DFT results

a-InGaZnO₄ (low density, 5.24 g/cc), Zn atom (bonded to 4 O; 3.46 Å from the defect) at an O vacancy (charge +2; the missing O was bonded to 1 In and 2 Ga; nearest metals Ga at 1.9 Å, Ga at 2.2 Å, In at 2.7 Å, Ga at 3.2 Å and Zn at 3.5 Å) / LAK on r2SCAN geometries (remark: such values missed their lab check; a learned potential made the glass) / ⁶⁷Zn quadrupolar coupling constant C_Q: 23.1 MHz